Calculated properties

With r²SCAN on HSE06 geometries, we obtain for Os_{C} in cubic diamond (carbon) (charge +1, spin 1/2, about D2d symmetry, nucleus: C with 4 C at 1.53 to 1.54 Å, 5.05 Å from the atom with the most spin, mean of 4 alike) (remark: another electronic state than HSE06's; in a test radical the isotropic part was over 25% off the all-electron value) a carbon-13 contact hyperfine coupling of -0.43 MHz and a b(¹³C) (where A∥ = a + 2b) of 0.10 MHz.